Calculated properties

gaseous TiCp(NH2)2, name: diamido(cyclopentadienyl)titanium | CCSD(T)//ωB97X-D3(BJ) (remark: not checked against measurements) | IE_v: 6.20 eV | adiabatic ionisation potential (AIP): 6.14 eV | EA_adiab: -0.09 eV | anion VDE: 0.25 eV
amorphous oxide of Ga and Zn in the atomic ratio 2:1, O atom (bonded to 2 Ga and 1 Zn; to 2 Ga and 2 Zn without the defect; 2.90 Å from the defect) at an O vacancy (charge 0; the missing O was bonded to 3 Ga; nearest metals Ga at 1.6 Å, Ga at 1.7 Å, Zn at 3.4 Å, Zn at 3.4 Å and Ga at 3.5 Å) | r2SCAN (remark: not checked against measurements; a learned potential made the glass; includes a lasting rearrangement of the glass; with the core hole its sign may differ) | initial-state ΔBE(O 1s) vs. the O mean in the defect-free film: -0.06 eV | O 1s binding energy shift without final-state effects, relative to the same atom in the absence of the defect: 0.01 eV
amorphous oxide of In and Ga in the atomic ratio 1:5, Ga atom (bonded to 4 O; 3.82 Å from the defect) at an O vacancy holding one H (charge -1; as H on metal; the missing O was bonded to 1 In and 2 Ga; nearest metals Ga at 1.3 Å, Ga at 2.0 Å, In at 2.2 Å, Ga at 3.5 Å and Ga at 3.6 Å) | HSE06 on r2SCAN geometries (remark: such values missed their lab check; a learned potential made the glass; metals trap two of the electrons, and in HSE06 such forms are almost never as stable as charge +1) | ⁷¹Ga QCC (C_Q): 15.9 MHz
polar orthorhombic hafnia (space group Pca21), Ta incorporated on the Hf sublattice (Ta_Hf), charge 0, spin 1/2, about C1 symmetry, nucleus: Ta with 7 O at 2.02 to 2.25 Å, part of the defect and with the most spin | PBEsol on HSE06 geometries (remark: transition-metal guests' couplings missed their lab check; the electron may be partly the host's own; the orbital term is left out, and may be large; the isotropic part lacks core polarization) | ¹⁸¹Ta anisotropic hyperfine parameter b (A∥ = a + 2b): -68.5 MHz
gaseous La(NMe2)3, name: tris(dimethylamido)lanthanum | binary-encounter-Bethe (BEB) theory on Hartree-Fock orbitals with an ωB97M-V threshold (remark: not checked against measurements) | maximum total electron ionization cross section σ_max: 29.4 Å² | energy of the electron-impact ionisation cross-section maximum: 74 eV
amorphous oxide of In and Ga in the atomic ratio 1:2, O atom (bonded to 1 In and 2 Ga; 2.95 Å from the defect) (the lower in shift of 2 such) at an O vacancy holding one H (charge +1; as H on metal; the missing O was bonded to 2 In and 1 Ga; nearest metals Ga at 1.9 Å, In at 2.7 Å, Ga at 3.0 Å, Ga at 3.2 Å and In at 3.2 Å) | r2SCAN (remark: not checked against measurements; a learned potential made the glass; without the cell's charged background, about 0.2 eV higher per unit of positive charge; with the core hole its sign may differ) | initial-state ΔBE(O 1s) vs. the O mean in the defect-free film: 0.28 eV | O 1s binding energy shift without final-state effects, relative to the same atom in the absence of the defect: 0.09 eV
wurtzite AlN (space group P63mc), Sc on Al's site next to a vacancy of N, charge 0, spin 1/2, about Cs symmetry, nucleus: N with 4 Al at 1.87 to 1.89 Å, 3.62 Å from the atom with the most spin, mean of 2 alike | r2SCAN on HSE06 geometries (remark: in a test radical the isotropic part was over 25% off the all-electron value) | isotropic part of the nitrogen-14 hyperfine tensor: 22.1 MHz | ¹⁴N dipolar HFCC A_dip (A∥ = A_iso + 2A_dip): 2.46 MHz
alpha-aluminum oxide, Pt incorporated on the Al sublattice (Pt_Al), charge -3, Pt relaxed off the site, no free-carrier scattering, 1e20 defects/cm³ | PBEsol (partly with r2SCAN force constants) + T-matrix and Boltzmann transport (remark: the same calculation in r2SCAN missed its lab check on dopants that give free carriers) | average phonon-defect relaxation rate 1/τ at 2 THz, mass mismatch only: 6.1 ns⁻¹ | average phonon-defect relaxation rate 1/τ at 3 THz, mass mismatch only: 130 ns⁻¹ | average phonon-defect relaxation rate 1/τ at 4 THz, mass mismatch only: 470 ns⁻¹ | average phonon-defect relaxation rate 1/τ at 6 THz, mass mismatch only: 73 ns⁻¹ | average phonon-defect relaxation rate 1/τ at 8 THz, mass mismatch only: 66 ns⁻¹ | average phonon-defect relaxation rate 1/τ at 12 THz, mass mismatch only: 39 ns⁻¹
CH3OH* dissociation into CH3O* + H* on the Mo(321) surface at an acac coverage of 1.8 nm⁻², 1.67 nm² cell, acac: acetylacetonate | r2SCAN+rVV10//rev-vdW-DF2 (remark: the same calculation in rev-vdW-DF2 missed its lab check on clean surfaces' barriers; the layer has a lower arrangement that the search missed) | transition-state energy relative to the adsorbed reactant: 0.31 eV | reverse reaction barrier with respect to separately adsorbed products: 2.38 eV
the reaction Sc(MeCp)3* → Sc(cyclo[C(CH2)CHCHCHCH])(MeCp)2* + H* on Al/Sc-terminated Al3Sc(111) precovered with 6.9 H per nm², 2.03 nm² cell | r2SCAN+rVV10//rev-vdW-DF2 (remark: the same calculation in rev-vdW-DF2 missed its lab check on clean surfaces' barriers; the surface itself rearranges; the barrier may be too high, as the path starts above the reactants' lowest state; the search may have missed a lower arrangement of the layer) | transition-state energy relative to the adsorbed reactant: 1.36 eV
single Au adatom at a close-packed step of fcc Co(100) | transition-state theory on RPBE (remark: the same calculation in r2SCAN+rVV10 missed its lab check on barriers; the prefactor is assumed, and may be tenfold off) | push-out rate per path for descending the step at 25 °C: 4.6e-05 s⁻¹ | push-out rate per path for descending the step at 100 °C: 0.093 s⁻¹ | push-out rate per path for descending the step at 250 °C: 560 s⁻¹ | push-out rate per path for descending the step at 400 °C: 69000 s⁻¹
hydroxylated rutile SnO2(110), with 4.7 terminal OH and 4.7 bridging OH per nm², reaction O-H* + SnMe(NMe2)3 → O-Sn(NMe2)3* + CH4 (first ligand exchange), 1.29 nm² cell | rev-vdW-DF2//r2SCAN+rVV10 (remark: r2SCAN+rVV10 missed its lab check on barriers; a barrierless path may exist; a lower path may exist; sensitive to the slab's thickness) | ETS relative to separated reactants: 0.48 eV
amorphous oxide of In and Zn in the atomic ratio 1:3, Zn atom (bonded to 4 O; 2.75 Å from the defect) (the higher in coupling of 2 such) at interstitial H (charge -1; as a hydroxyl; nearest metals Zn at 2.4 Å, Zn at 2.4 Å, Zn at 2.7 Å, Zn at 2.8 Å and Zn at 2.9 Å) | LAK on r2SCAN geometries (remark: such values missed their lab check; a learned potential made the glass; it may ionize in a larger cell; metals trap two of the electrons, and in HSE06 such forms are almost never as stable as charge +1; includes a lasting rearrangement of the glass) | ⁶⁷Zn quadrupole coupling constant (C_Q): 30.5 MHz
amorphous Ga-Zn oxide (Ga:Zn = 1:1), O atom (of a hydroxyl; neighbours Zn at 1.94 Å (which has 4 O), Zn at 2.05 Å (6 O); H at 0.975 Å; 0.97 Å from the defect) at interstitial H (charge -1; as a hydroxyl; nearest metals Zn at 2.2 Å, Zn at 2.5 Å, Ga at 2.7 Å, Ga at 2.8 Å and Ga at 3.0 Å) | LAK ΔSCF on r2SCAN geometries (remark: a learned potential made the glass; metals trap two of the electrons; without the cell's charged background, about 0.2 eV higher per unit of positive charge) | O 1s core-level binding energy shift relative to the O average in the defect-free film: 0.59 eV
zincblende Si0.5Ge0.5 (space group F-43m), C incorporated on the Si sublattice paired with a H interstitial defect (C_Si–H_i), an ordered alloy, net spin 0 μB at charge +1 and 1 μB at charge 0 | HISS (remark: the same atoms are lower as another defect) | mass-weighted displacement ΔQ between charge states +1 and 0: 1.65 amu^½ Å | maximum ionic displacement between the +1 and 0 charge states: 0.14 Å
ordered In0.5Al0.5P (space group P-4m2), Sb incorporated on the P sublattice (Sb_P) | DD-RSH-CAM (remark: not converged with the cell's size) | (+/0) charge transition level above the VBM: 0.12 eV | (+/0) charge transition level below the CBM: 2.26 eV